| crystal | system | theory | remark | result |
|---|---|---|---|---|
| reactant complex of the gas-phase ligand exchange Sc(Me-amd)Cp2 + BH3 → ScHCp2 + BH2N(C(CH3)(NCH3))(CH3) | singlet; Me-amd: N,N'-dimethylacetamidinate | PW6B95-D3(BJ)//ωB97X-D3(BJ) | not checked against measurements | enthalpy minus the summed enthalpies of the isolated reactants, all at 298 K -104.5 kJ mol⁻¹ |
| bare wurtzite ZnO(10-10) | ordered monolayer of the thiol C11H22S (R-SH → RS* + H*, R = undec-10-enyl, H* on a surface anion) | optB88-vdW on rev-vdW-DF2 geometries | this kind of calculation missed its lab check | packing density with the lowest energy per molecule among 2.98, 3.98 and 4.47 2.98 molecules/nm² |
| cubic Sc2O3 | Mg substituting for Sc next to Zr substituting for Sc, charge 0, on the Sc site with 6 O at 2.12 Å and the Sc site with 6 O at 2.08 to 2.16 Å, atom: Zr with 6 O at 2.05 to 2.15 Å, part of the defect | PBEsol ΔSCF on r2SCAN geometries | such values missed their lab check, which had only other elements | Zr 3d XPS chemical shift vs. Zr on the Sc site (q = +1) -0.30 eV |
| indium gallium oxide (amorphous, 1 In per 5 Ga) | In atom (neighbours O at 2.05, 2.11, 2.11, 2.11 and 2.25 Å; nearest metal Ga at 2.97 Å; 2.6 Å from the defect) at interstitial H (charge +1; as a hydroxyl; nearest metals Ga at 2.5 Å, In at 2.6 Å, Ga at 2.6 Å, In at 2.6 Å and Ga at 2.7 Å) | r2SCAN ΔSCF | not checked against measurements; a learned potential made the glass; without the cell's charged background, about 0.2 eV higher per unit of positive charge | In 3d BE shift vs. mean In BE of the defect-free film -0.16 eV |
| hydroxylated monoclinic HfO2 (-111) facet with 2.3 terminal OH and 2.3 μ-OH groups per nm² | surface O atom (bonded to 3 Hf, and to V of the adsorbate; 1.3 Å below the adsorbate-free surface's top heavy atom) beside the adsorbed product of the step O-H* + VOCl3 → O-VOCl2* + HCl, surface concentration Γ = 0.76 nm⁻² | r2SCAN on r2SCAN+rVV10 geometries | the product may have lower forms | ground-state Bader charge of O -1.28 e; final-state Bader charge of O, including the core-hole charge -0.82 e |
| Si-substituted Pca2₁ Hf0.25Zr0.75O2, 3.12% of cation sites | unstressed, one Zr24Hf7SiO64 SQS, uniform polarization inversion, SA-type oxygen displacement across the cation planes, Pbcm structure on the path | HSE06 on r2SCAN+rVV10 geometries | - | computed band-gap energy (at the transition state) 5.4 eV |
| aqueous conversion of [WO2(C2H4NO2)(OH)2]⁻ (distorted octahedral, singlet, ligand bound by 1 O on N and 1 carbonyl O, protonated at amide N) to [WO2(C2H3NO2)(OH)]⁻ (trigonal bipyramidal, singlet, ligand bound by 1 O on N and 1 carbonyl O) | balanced by liquid water; ligand, in any protonation state: acetohydroxamate | r2SCAN-D4/SMD//B3LYP-D4 with no outer waters | not checked against measurements | standard free energy change ΔG° at 25 °C 12.3 kJ mol⁻¹ |
| monoclinic ZrO2 | Sr substituting for Zr, total spin moment of 1 μB in the +1 charge state and 0 μB in the 0 charge state | HISS | the same atoms are lower as another defect; such values missed their lab check | relaxation energy in charge state +1, from the equilibrium geometry of charge state 0 1.48 eV; Huang–Rhys factor in charge state +1, starting from the geometry of charge state 0 39; energy of the effective phonon mode at charge +1, 1D configuration coordinate for the +1/0 transition 34 meV; relaxation energy in charge state 0, from the equilibrium geometry of charge state +1 1.58 eV; Huang–Rhys factor in charge state 0, starting from the geometry of charge state +1 41; energy of the effective phonon mode at charge 0, 1D configuration coordinate for the +1/0 transition 34 meV |
| surface reaction Rh(CH2CHCH2)(CO)2(ads) → Rh(CO)2(ads) + CH2CHCH2(ads) on Al/Rh-terminated RhAl(110) with preadsorbed Rh at a coverage of 15.8 nm⁻² | surface cell area 1.01 nm² | harmonic transition-state theory on RPBE//rev-vdW-DF2 | it may split as it lands; the saddle is mainly another motion than the bond's breaking; may be too fast, as any rise to the separated fragments isn't counted | decadic logarithm of the forward rate coefficient in s⁻¹ at 200 °C -3.6; decadic logarithm of the forward rate coefficient in s⁻¹ at 300 °C -0.8; decadic logarithm of the forward rate coefficient in s⁻¹ at 400 °C 1.2 |
| the gas-phase ligand exchange Ga(C2H5)2F + Zn(C2H5)2 → Ga(C2H5)3 + Zn(C2H5)F | - | CCSD(T)//ωB97X-D3(BJ) | not checked against measurements | H(products) − H(reactants) at 298 K 15.2 kJ mol⁻¹ |
| C_N near the Al2O3/GaN(0001) interface | depth 1.5 Å in the GaN, Ga-polar (0001) face against Al2O3, interface 1 | r2SCAN | one site in one model; one charge is only metastable; the same calculation in HSE06 missed its lab check | thermodynamic charge transition level ε(+1/0) referenced to the GaN valence band maximum -0.57 eV |
| interstitial H in amorphous In-Ga-Sn-Zn oxide (In:Ga:Sn:Zn = 2:1:1:2) | E_F − E_CBM = 0, Δμ = 0 with respect to ½H2 | HISS | a learned potential made the glass; not checked against measurements; some of its traps are shallow in r2SCAN, and may ionise in a larger cell | SD of E_form over sites (charge state -1) 0.54 eV |
| hydroxylated α-cristobalite SiO2(101) (single silanols, 4.9 OH/nm²) | band of the O-H stretch of weakly hydrogen-bonded OH bonded to Si (the lower in wavenumber of 2 such; one mode per cell) at the reacting site before the step O-H* + Hf(MeCp)2Me(OMe) → O-Hf(MeCp)2(OMe)* + CH4, cell area 1.6 nm² | r2SCAN+rVV10 | not checked against measurements | per-cell infrared absorption intensity for light polarized normal to the surface 18 km/mol |
| polar orthorhombic Hf0.5Zr0.5O2 (space group 29) with cation-site Ba at 6.25% and compensating O vacancies on 3.12% of the O sublattice | on a (111) polar-phase template at 0% epitaxial strain, in its own energetically favored orientation, one Hf15Zr15Ba2O62 quasirandom configuration | HSE06 on r2SCAN+rVV10 geometries | not checked against measurements | computed band-gap energy (counting any defect levels) 5.3 eV |
| the reaction (Cp)* → CHCHCHCHCH* on Pt(111) | - | rev-vdW-DF2 | this method missed its lab check | transition-state energy relative to the adsorbed reactant 1.44 eV |
| amorphous Ga2O3 | Ga atom (bonded to 4 O at 1.83 to 1.91 Å) (the lower in coupling of 2 such), defect-free, quenched sample 6 | LAK on r2SCAN geometries | such values missed their lab check; a learned potential made the glass | ⁷¹Ga quadrupolar coupling constant C_Q 24.1 MHz |
| amorphous In-Ga oxide (In:Ga = 1:2) | O atom (bonded to 3 Ga at 1.86 to 2.03 Å), defect-free, quenched sample 5 | LAK on r2SCAN geometries | such values missed their lab check; a learned potential made the glass | ¹⁷O quadrupolar coupling constant C_Q 5.36 MHz |
| bare Ti(0001) substrate | ordered monolayer of the carboxylic acid C7H6O2 (R-COOH → RCOO* + ½ H2, R = phenyl) | BEEF-vdW on rev-vdW-DF2 geometries | not checked against measurements; r2SCAN+rVV10's magnetism here may be an artefact; a small difference, which magnifies errors; at one density or more, a carboxylate has bent over, and binds through its carbon too; at one density or more, without spin, though the layer may be magnetic | energy change per molecule added on taking the packing density from 3.37 to 3.85 per nm² (negative if energy is released) -3.6 eV; energy change per molecule added on taking the packing density from 3.85 to 4.49 per nm² (negative if energy is released) -4.7 eV |
| gaseous SnH2(NMe2)2 | name: bis(dimethylamido)dihydridotin | G0W0@ωB97X-D3(BJ)//ωB97X-D3(BJ) | not checked against measurements | binding energy of occupied level 14, counted from the highest, with levels of like energy grouped 20.2 eV; binding energy of occupied level 15, counted from the highest, with levels of like energy grouped 22.7 eV; binding energy of occupied level 16, counted from the highest, with levels of like energy grouped 27.2 eV |
| one additional B atom incorporated in an amorphous Ti42Si8N50 matrix | in one cell, at the most stable site, with nearby atoms Si 1.91, Si 1.98, Ti 2.16, Ti 2.28, Ti 2.34, Ti 2.35 Å away | r2SCAN | a learned potential made the glass | Bader charge on B -2.39 e; approx. partial volume V_B 4.7 Å3; displacement of the most displaced host atom (Si) 0.78 angstrom |
| a-InGaZnO (In:Ga:Zn = 2:3:1) | O atom (bonded to 3 In and 1 Ga; 3.03 Å from the defect) at interstitial H (charge +1; as a hydroxyl; nearest metals Ga at 2.5 Å, In at 2.6 Å, In at 2.8 Å, In at 2.8 Å and In at 3.1 Å) | LAK on r2SCAN geometries | such values missed their lab check; a learned potential made the glass | ¹⁷O quadrupolar coupling constant C_Q -2.50 MHz |
| bilayer of a-HfO2 on top of a-Al2O3 | O atom (bonded to 3 Hf at 2.03 to 2.12 Å; 2.8 Å from the defect's centre; 5.8 Å into the amorphous HfO2 from the other interface) at interstitial H (charge -1; 4.2 Å into the amorphous HfO2 from the interface) in a stack | PBEsol ΔSCF on HSE06 geometries | atoms' shifts narrowly missed their lab check; one small model of the interface; includes a wider rearrangement of the stack | O 1s core-level shift (CLS) referenced to the same atom in the defect-free cell -0.12 eV; initial-state part of the defect-induced O 1s BE shift (same atom, with vs. without the defect) -0.07 eV; final-state contribution to the O 1s core-level shift relative to the same atom without the defect -0.05 eV |
| Rh(acac)(CO)2 adsorbed on Rh(211) precovered with 1.7 acac per nm² | 1.78 nm² cell, acac: acetylacetonate | RPBE//rev-vdW-DF2 | the same calculation in rev-vdW-DF2 missed its lab check on clean surfaces; an adsorbed state may be short-lived; it binds differently on the clean surface | ΔE_ads relative to the clean surface (positive = weaker adsorption) 0.69 eV |
| c-In2O3 | N substituting for O, net charge -1 e | HSE06 | - | on-site spring constant k_min of nitrogen in the most compliant direction 13.8 eV/Å²; on-site force constant of N along the intermediate principal axis 14.7 eV/Å²; on-site force constant of N along the stiffest direction 23.2 eV/Å² |